DFT results

Formula  Space group  System  Theory  Remark  Result
trigonal SnSi4C5  P3m1  -2.4% biaxial strain in the (0001) plane  GFN1-xTB (tight binding)  -  strain energy per atom 21.80 meV per atom; average in-plane stress (tensile positive) -12.96 GPa
monoclinic W2NbMoGe2Si6  Pm  +1% biaxial strain in the (001) plane  PET-MAD-S 1.6 (machine-learned potential)  -  strain energy per atom 3.241 meV per atom; average in-plane stress (tensile positive) 3.659 GPa
orthorhombic MgSiAs2O8  Amm2  +2% uniaxial strain along [010]  PBEsol  -  strain energy per atom 3.338 meV per atom; applied uniaxial stress (σ > 0 for tension) 4.954 GPa
monoclinic InTe  C2/m  +1.5% biaxial strain in the (001) plane, other dimensions held  PBE+D3  doubtful: it relaxed to a cell whose proportions differ from the given one's by over 8%  strain energy per atom 4.100 meV per atom; average in-plane stress (tensile positive) 1.260 GPa